transition-state theory on r²SCAN+rVV10 gives the reaction [C5H7O2]* + CoCp(CO)2 → [C5H7O2]Co(C5H5)(CO)* + CO (CoCp(CO)2 = dicarbonyl(cyclopentadienyl)cobalt) at a full inhibitor layer of acetylacetone (enol) (bound by Hacac → C5H7O2* + ½ H2; 2.7 per nm²) on bare Co(0001) (1.47 nm² cell, gas at 10 Pa) (remark: not checked against measurements; a higher saddle may lie on the way; no saddle was found; the products lie above the transition state; with estimated vibrations) a log₁₀ of the net reaction rate per surface site (s⁻¹) at 150 °C, side reactions ignored of -21.1, a log₁₀ of the net reaction rate per surface site (s⁻¹) at 250 °C, side reactions ignored of -17.3 and a log₁₀ of the net reaction rate per surface site (s⁻¹) at 350 °C, side reactions ignored of -14.7. transition-state theory on optB88-vdW//r²SCAN+rVV10 gives the reaction Mo(PhEt)2 → Mo(PhEt)* + PhEt (Mo(PhEt)2 = bis(ethylbenzene)molybdenum) on amorphous Al2O3 with 7.2 F per nm² (2.22 nm² cell, gas at 10 Pa) (remark: r2SCAN+rVV10 missed its lab check on sticking probabilities; a higher saddle may lie on the way; a lower path may exist; one patch of a glass that a learned potential made; the saddle covers only part of the step; the slab has a lower form) an Arrhenius activation energy of the reaction from the adsorbed state at 250 °C of 2.06 eV, a log10(k/s⁻¹) from the adsorbed state at 250 °C of -6.1 and a common logarithm of the rate coefficient for the reverse process (per second) at 250 °C of 11.8. transition-state theory on optB88-vdW//r²SCAN+rVV10 predicts that the reaction [C4H9S]* + Ru(tmm)(CO)3 → [C4H9S]Ru(tmm)(CO)2* + CO (Ru(tmm)(CO)3 = tricarbonyl(trimethylenemethane)ruthenium) at a full inhibitor layer of butanethiol (bound by BuSH → C4H9S* + ½ H2; 5.9 per nm²) on clean (100) facet of Cu (surface cell area 1.01 nm², p = 10 Pa) (remark: not checked against measurements; from a constrained structure, not a true saddle; with estimated vibrations) has a log10(k/s⁻¹) from the adsorbed state at 250 °C of -47.8. transition-state theory on r²SCAN+rVV10 gives the reaction Ru(EtCp)2 → C14H17Ru* + H* (by C-H scission, and then H2O leaves to the gas; Ru(EtCp)2 = bis(ethylcyclopentadienyl)ruthenium) at a full inhibitor layer of (dimethylamino)trimethylsilane (bound by SiMe3(NMe2) + H* → SiC3H9* + C2H7N; 2.8 per nm²), less one molecule per cell, on wurtzite CoO(0001) with 5.7 bridging OH per nm² (a model of cobalt's native oxide) (1.40 nm² cell, gas at 10 Pa) (remark: not checked against measurements; with estimated vibrations) a log₁₀ of the net reaction rate per surface site (s⁻¹) at 150 °C, side reactions ignored of -1.6, a log₁₀ of the net reaction rate per surface site (s⁻¹) at 250 °C, side reactions ignored of -0.8 and a log₁₀ of the net reaction rate per surface site (s⁻¹) at 350 °C, side reactions ignored of -0.3.